When V3Mo5 (P4/mmm) is calculated with r²SCAN, the mean atomic volume is 14.6 Å³ per atom.